Simulation summary

At the r²SCAN+rVV10 level, a surface Si atom (bonded to 4 Ni and Si, and to Si of the adsorbate; 0.1 Å above the adsorbate-free surface's top heavy atom; one of 2 alike) beside intact adsorbed SiCl2 on bare, unpassivated NiSi(010) (space group No. 62, Pnma setting, b shortest) (areal coverage of 0.89 per square nanometer) (remark: the thin slab distorts; the surface is metastable, as it has a lower form; at best metastable, as a reacted form is lower) shows a shortest Si–Ni bond length of 2.32 Å, a longest Si–Ni bond length of 2.43 Å, a d_Si-Si of 2.47 Å and a Si–Si(adsorbate) bond length of 2.32 Å.